crystal; case; functional; remark; minimum Mo–Mo bond length [Å]; Mo-Mo bond length (max) [Å]; bond length between surface Mo and adsorbate I [Å]
clean Mo(110); "surface Mo atom (bonded to 10 Mo, and to I of the adsorbate; level with the adsorbate-free surface's top heavy atom; one of 9 alike) beside reacted SiI4 (split into Si (on Mo) and 4 × I (on Mo)), at a coverage of 0.89/nm²"; r2SCAN+rVV10; other products may be lower; 2.65; 3.16; 2.82